Simulation summary

| Crystal | Case | Method | Remark | Segregation energy from a substitutional site in bulk Si (negative if bound) [eV] |
|---|---|---|---|---|
| As substituting for Si at the Σ5 (001) twist grain boundary in diamond-cubic Si | substituting on the most open Si site, charge +1, one solute atom per 1.48 nm² | DFT-r2SCAN | not checked against measurements; no finite-size charge correction | -0.07 |